## glassy InGaZnO4, O atom (bonded to 1 Ga and 2 Zn at 1.83 to 2.02 Å), defect-free quenched configuration #8
LAK on r²SCAN geometries results
remark: such values missed their lab check; a learned potential made the glass
¹⁷O C_Q: 4.93 MHz